Simulation summary

compound; case; method; remark; result
a-SiO2 with 4.1 F atoms/nm²; "etch step (*O)2SiF2 + CHF3(g) → (*O)SiF3 + *OCHF2 (CHF3 breaking the Si-O back bond; once the site has reacted with 1 HF), at the Si that starts bonded to F at 1.56, F at 1.57, O at 1.60 and O at 1.60 Å, whose 1.60 Å bond breaks, 1.45 nm² cell"; HSE06-D3(BJ)//r2SCAN+rVV10 with a CCSD(T) cluster correction; "r2SCAN+rVV10 missed its lab check on barriers; one patch of a glass that a learned potential made; one site of one small amorphous model; the surface is metastable, as it has a lower form"; "barrier height ΔE‡ above the adsorbed pre-reaction complex 2.83 eV; barrier height relative to the separated reactants 2.54 eV; Ea (reverse) 2.87 eV; overall forward barrier (maximum energy rise between any two states in reaction order) 2.83 eV"
H-terminated Si(111) (one H per surface Si atom); etch step (*Si)GeCl3 + HF(g) + H2O(g) → *SiH + GeCl3F(g) + H2O(g) (HF breaking the last Ge-Si back bond, with H2O as the proton's relay), 1.15 nm² cell; HSE06-D3(BJ)//r2SCAN+rVV10 with a ωB97M-V cluster correction; r2SCAN+rVV10 missed its lab check on barriers; "barrier height ΔE‡ above the adsorbed pre-reaction complex 3.03 eV; barrier height relative to the separated reactants 2.30 eV; reverse activation barrier with respect to the adsorbed final state 2.44 eV"
F-terminated Ge(110) (one F per surface Ge atom); etch step (*Ge)(*GeF)2GeF + HCl(g) → (*Ge)(*GeF)GeClF + *GeHF (HCl breaking the Ge-Ge chain bond), 1.36 nm² cell; RPBE//r2SCAN+rVV10; r2SCAN+rVV10 missed its lab check on barriers; "barrier height ΔE‡ above the adsorbed pre-reaction complex 1.93 eV; barrier height relative to the separated reactants 2.03 eV; Ea (reverse) 0.75 eV; overall forward barrier (maximum energy rise between any two states in reaction order) 2.03 eV"